DFT results

Within LAK on r²SCAN geometries, a Ga atom (bonded to 4 O; 3.16 Å from the defect) at two interstitial H from a split H2 (charge 0; as one H on metal and a hydroxyl; the metals nearest to either H are Zn at 1.6 Å, In at 2.7 Å, In at 2.8 Å, Zn at 2.8 Å and In at 3.1 Å) in a-InGaZnO (In:Ga:Zn = 2:1:2) (remark: such values missed their lab check; a learned potential made the glass; the sign means little, as η is near 1) is found to have a ⁷¹Ga C_Q of 18.1 MHz.
Within r²SCAN+rVV10 with HSE06 band edges, Ba on Mo's site in 2H-MoSe2 (space group P63/mmc) (in the growth that favours it most, with chemical potentials relative to the elements of -4.64 eV for Ba and -1.99 eV for Mo) (remark: not checked against measurements) is found to have an energy of formation for net charge +1 with the electron chemical potential at the VBM of 7.49 eV, an energy of formation for net charge -1 with the electron chemical potential at the VBM of 8.05 eV, an energy of formation for net charge -2 with the electron chemical potential at the VBM of 8.93 eV and a ΔH$_{f}$ (E$_{F}$ = E$_{VBM}$ + E$_{g}$/2) of 7.35 eV.
The band of the rock of CH2 bonded to C and Mo (one mode per cell) at the reacting site after the step O-MoCl4* + AlEt3 → O-MoEtCl3* + AlEt2Cl (earlier: MoCl5 binds at O-H and loses Cl as HCl) on α-cristobalite SiO2(101) with 4.9 single silanols per nm² (1.6 nm² cell) was studied in GGA-PBEsol (remark: such values missed their lab check in r2SCAN+rVV10; another conformer than in r2SCAN+rVV10; the product may have lower forms), where its harmonic vibrational frequency equals 667 cm^-1.
An O atom (bonded to 3 Ga; 3.73 Å from the defect) at interstitial H (charge -1; as H on metal; nearest metals Ga at 1.6 Å, Ga at 2.3 Å, Ga at 2.6 Å, Ga at 3.0 Å and Ga at 3.2 Å) in non-crystalline Ga-Zn oxide of metal composition Ga:Zn = 5:1 was studied in HSE06 on r²SCAN geometries (remark: such values missed their lab check; a learned potential made the glass; usually not the lowest form at this charge), where its ¹⁷O C_Q equals 4.07 MHz.
An In atom (with a share of the trapped electrons; neighbours O at 2.21, 2.23, 2.27 and 2.42 Å; nearest metal Zn at 2.75 Å; 1.99 Å from the defect) at an O vacancy holding one H (charge -1; as H on metal; the missing O was bonded to 1 In and 3 Zn; nearest metals Zn at 1.3 Å, In at 2.0 Å, Zn at 2.1 Å, Zn at 2.3 Å and Zn at 3.1 Å) in amorphous In-Zn oxide (In:Zn = 1:3) was studied in LAK on r²SCAN geometries (remark: such values missed their lab check, which had only other elements; a learned potential made the glass; it may ionize in a larger cell; metals trap two of the electrons, and in HSE06 such forms are almost never as stable as charge +1), where its ¹¹⁵In quadrupolar coupling constant C_Q equals -254 MHz and its EFG tensor asymmetry equals 0.80.
the aqueous cleavage of the Si-C bond of SiF3-C≡CH (a cluster model of a low-k film, as made or after a plasma) by OH⁻ (3 further explicit waters, etchant at 1 mol/L, associative path) was studied in PBE0-D3(BJ)/SMD//B3LYP-D4 (remark: this method missed its lab check; no saddle was found, so a constrained structure stands in for it), where its Gibbs free energy of the first transition state (Si-O bond formation and H transfer) relative to the separated reactants at 25 °C equals 35.7 kJ/mol.
The band of the C-H stretch of CH bonded to two C and Ru (the lower in wavenumber of 2 such; one mode per cell) at the reacting site after the step RuCp2 → C10H9Ru* + H* (RuCp2 dissociates at a C-H bond of a ring) on Ir(111) with fcc-site O at one-quarter-monolayer coverage in a (2×2) arrangement (1.0 nm² cell) was studied in GGA-PBEsol (remark: such values missed their lab check in r2SCAN+rVV10; the product may have lower forms), where its harmonic vibrational frequency equals 3004 cm^-1.
Within PBEsol ΔSCF on r²SCAN+rVV10 geometries, a surface Hf atom (bonded to 6 O, and to Cl of the adsorbate; 1.5 Å below the adsorbate-free surface's top heavy atom; one of 2 alike) beside reacted SiMe2Cl2 (split into C2H6ClSi (on Hf and O) and Cl (on Hf)) on OH-terminated m-HfO$_{2}$(-111) (terminal OH: 2.3 nm⁻², bridging OH: 2.3 nm⁻²) (coverage 0.76 per nm²) (remark: its lab check passed, but had no case like this; other products may be lower; less sure for a transition metal in a compound) is found to have a Hf 4f7/2 core-level shift with respect to the substrate line of 0.08 eV.
Within r²SCAN, interstitial Rh in zinc-blende GaAs (space group F-43m) (charge -1) is found to have a Bader atomic charge at a single As site (distance to defect centre: 4.6 Å) of -0.65 e.
Within PBEsol on HSE06 geometries, the vacancy–Sc complex (VC–ScSi) in 4H-carborundum (space group #186) (4H polytype, charge 0, spin 1/2, on the hexagonal site of C and the quasi-cubic site of Si, about Cs symmetry, nucleus: Si with 3 C at 1.85 to 1.90 Å, 3.23 Å from the atom with the most spin, mean of 2 alike) (remark: the isotropic part lacks core polarization) is found to have a Fermi-contact hyperfine coupling a for silicon-29 of -37.3 MHz and a b(²⁹Si) (A∥ = a + 2b) of -7.43 MHz.
rutile GeO2 (P42/mnm) with Ce on 4.17% of the Ge sites (1.5×10²¹ cm⁻³) (periodic array of neutral dopants, at the undoped r2SCAN lattice, site symmetry mmm, no spin-orbit coupling) was studied in TASK on r²SCAN geometries (remark: not checked against measurements; another form is close in energy, and other methods may prefer it), where its electron–dopant scattering potential (rms matrix element × cell volume) for states 0.73 Å⁻¹ apart and 1.54 eV from the band edge equals 10 eV Å³.
the S_O defect near the amorphous HfO$_{2}$/1L MoS$_{2}$ interface (1.4 Å into the amorphous HfO2 from interface 2, at a site bonded to 3 Hf) was studied in TASK (remark: one site in one model; one charge is only metastable; the glass itself may hold the carrier; includes a wider rearrangement of the stack; not converged with the cell's size; an unsure charge correction; its depth differs with its charge; the same calculation in HSE06 missed its lab check), where its ε(+6/+4) − E$_{VBM}$ (monolayer MoS$_{2}$) equals -0.19 eV and its ε(+5/+4) − E$_{VBM}$ (monolayer MoS$_{2}$) equals -0.67 eV.